First-principles data

PBEsol+DMFT run on MnFe2Al (space group F-43m), neutral Fe vacancy (next to 4 Al and 4 Fe), 32-atom cell finished: largest lasting moment of a d shell in the paramagnet = 2.805 μB, largest instantaneous moment of a d shell = 3.170 μB
PBEsol+DMFT run on CoAuAgSn2 (space group P3m1) finished: largest lasting moment of a d shell in the paramagnet = 0.243 μB, largest instantaneous moment of a d shell = 1.404 μB
PBEsol+DMFT run on CaFe2Al3 (space group Cmcm), neutral Al vacancy (8-fold site), 24-atom cell finished: largest lasting moment of a d shell in the paramagnet = 1.377 μB, largest instantaneous moment of a d shell = 2.078 μB
PBEsol+DMFT run on Heusler MnCo2Ge, As-for-Mn substitution (As(Mn)), 12.5% As doping finished: largest lasting moment of a d shell in the paramagnet = 3.450 μB, largest instantaneous moment of a d shell = 3.619 μB
PBEsol+DMFT run on rhombohedral GeAs2Te4 (space group R-3m, no. 166), Ti-for-Ge substitution (Ti(Ge)), 1 out of 4 finished: largest lasting moment of a d shell in the paramagnet = 2.041 μB, largest instantaneous moment of a d shell = 2.394 μB
PBEsol+DMFT run on orthorhombic Ni5Al2In (space group Cmmm, no. 65) finished: largest lasting moment of a d shell in the paramagnet = 0.069 μB, largest instantaneous moment of a d shell = 0.992 μB, mass enhancement of the quasiparticles = 1.332
PBEsol+DMFT run on orthorhombic Ru2Si (space group Pnma, no. 62), Fe-for-Ru substitution (Fe(Ru)) (site 2 of 2), 1 out of 16 finished: largest lasting moment of a d shell in the paramagnet = 0.914 μB, largest instantaneous moment of a d shell = 1.966 μB
PBEsol+DMFT run on tetragonal NbAu2Ag (space group P4/mmm, no. 123), (110) surface, 4.1 Å slab finished: largest lasting moment of a d shell in the paramagnet = 0.324 μB, largest instantaneous moment of a d shell = 1.812 μB, mass enhancement of the quasiparticles = 1.190
PBEsol+DMFT run on rhombohedral CrMn3S6 (space group R-3, no. 148), neutral F interstitial defect (F(i)), supercell of 30 atoms finished: largest lasting moment of a d shell in the paramagnet = 3.247 μB, largest instantaneous moment of a d shell = 3.486 μB
PBEsol+DMFT run on tetragonal Fe4IrCoSi2 (space group P-4m2, no. 115) finished: largest lasting moment of a d shell in the paramagnet = 2.488 μB, largest instantaneous moment of a d shell = 2.710 μB
PBEsol+DMFT run on rhombohedral Ni2Cu2Al3 (space group R3m, no. 160), (11-20) surface, 4.0 Å slab finished: largest lasting moment of a d shell in the paramagnet = 0.311 μB, largest instantaneous moment of a d shell = 0.983 μB, mass enhancement of the quasiparticles = 1.640
PBEsol+DMFT run on tetragonal MgCuO2 (space group P4/mmm, no. 123) finished: largest lasting moment of a d shell in the paramagnet = 0.916 μB, largest instantaneous moment of a d shell = 0.959 μB
PBEsol+DMFT run on monoclinic V3Se3S (space group Cm, no. 8) finished: largest lasting moment of a d shell in the paramagnet = 2.424 μB, largest instantaneous moment of a d shell = 2.729 μB
PBEsol+DMFT run on tetragonal CrPt2Al (space group P4/mmm, no. 123) finished: largest lasting moment of a d shell in the paramagnet = 3.880 μB, largest instantaneous moment of a d shell = 4.037 μB
PBEsol+DMFT run on cubic V3Te (space group Pm-3n, no. 223), I-for-Te substitution (I(Te)), 1 out of 8 finished: largest lasting moment of a d shell in the paramagnet = 0.178 μB, largest instantaneous moment of a d shell = 1.924 μB
PBEsol+DMFT run on AgGaTe2 (space group I-42d), Mo substituting for Ag, 1 in 8 finished: largest lasting moment of a d shell in the paramagnet = 0.966 μB, largest instantaneous moment of a d shell = 1.932 μB
PBEsol+DMFT run on rhombohedral RuCo3Ge3Si (space group R3, no. 146) finished: largest lasting moment of a d shell in the paramagnet = 0.279 μB, largest instantaneous moment of a d shell = 1.430 μB
PBEsol+DMFT run on rhombohedral In2CrAlO6 (space group R3, no. 146), F-for-O substitution (F(O)) (site 2 of 2), 8.33% F doping (remark: doubtful: the run may have ended in a false, metastable or unconverged electronic or spin state) finished: largest lasting moment of a d shell in the paramagnet = 2.931 μB, largest instantaneous moment of a d shell = 3.047 μB
PBEsol+DMFT run on tetragonal MnFe2CoPt2 (space group P4mm, no. 99) finished: largest lasting moment of a d shell in the paramagnet = 2.430 μB, largest instantaneous moment of a d shell = 2.731 μB
PBEsol+DMFT run on Ti3Nb2C4 (space group C2/m) finished: largest lasting moment of a d shell in the paramagnet = 0.095 μB, largest instantaneous moment of a d shell = 1.671 μB
PBEsol+DMFT run on tetragonal Ir2NiO6 (space group P42/mnm, no. 136) finished: largest lasting moment of a d shell in the paramagnet = 1.210 μB, largest instantaneous moment of a d shell = 1.583 μB, mass enhancement of the quasiparticles = 2.267
PBEsol+DMFT run on orthorhombic Ni5Al3 (space group Cmmm, no. 65) finished: largest lasting moment of a d shell in the paramagnet = 0.075 μB, largest instantaneous moment of a d shell = 0.989 μB, mass enhancement of the quasiparticles = 1.294
PBEsol+DMFT run on hexagonal Cu3Sn (space group P63/mmc, no. 194), Ni-for-Cu substitution (Ni(Cu)), 1 out of 18 finished: largest lasting moment of a d shell in the paramagnet = 0.067 μB, largest instantaneous moment of a d shell = 0.941 μB
PBEsol+DMFT run on tetragonal NbAu4 (space group I4/m, no. 87), (110) surface, 4.5 Å slab finished: largest lasting moment of a d shell in the paramagnet = 0.769 μB, largest instantaneous moment of a d shell = 1.954 μB, mass enhancement of the quasiparticles = 1.487
PBEsol+DMFT run on monoclinic chromium diphosphide (space group C2/m, no. 12), (100) surface, 7.1 Å slab finished: largest lasting moment of a d shell in the paramagnet = 0.408 μB, largest instantaneous moment of a d shell = 1.956 μB, mass enhancement of the quasiparticles = 1.343
PBEsol+DMFT run on NbW2S3Se3 (space group P3m1), neutral S vacancy (site 3 of 3), 36-atom cell finished: largest lasting moment of a d shell in the paramagnet = 0.235 μB, largest instantaneous moment of a d shell = 1.702 μB
PBEsol+DMFT run on triclinic RuP3 (space group P-1, no. 2), (001) surface, 18.1 Å slab finished: largest lasting moment of a d shell in the paramagnet = 0.082 μB, largest instantaneous moment of a d shell = 1.431 μB, mass enhancement of the quasiparticles = 1.058
PBEsol+DMFT run on MoFeCo3 (space group P1) finished: largest lasting moment of a d shell in the paramagnet = 1.761 μB, largest instantaneous moment of a d shell = 2.369 μB
PBEsol+DMFT run on TiSnSe2Te2 (space group P2/m), sheet, 1 layer finished: largest lasting moment of a d shell in the paramagnet = 0.075 μB, largest instantaneous moment of a d shell = 1.465 μB, mass enhancement of the quasiparticles = 1.058
PBEsol+DMFT run on tetragonal CoNi2CuAl4 (space group P4mm, no. 99), neutral Cu vacancy defect (Vac(Cu)), supercell of 32 atoms finished: largest lasting moment of a d shell in the paramagnet = 0.299 μB, largest instantaneous moment of a d shell = 1.337 μB
PBEsol+DMFT run on Co2FeSi (space group Fm-3m), Sn substituting for Fe, 12.5% Sn finished: largest lasting moment of a d shell in the paramagnet = 2.486 μB, largest instantaneous moment of a d shell = 2.697 μB
PBEsol+DMFT run on trigonal Ir2RhCo3 (space group P3m1, no. 156) finished: largest lasting moment of a d shell in the paramagnet = 0.958 μB, largest instantaneous moment of a d shell = 1.700 μB, mass enhancement of the quasiparticles = 2.084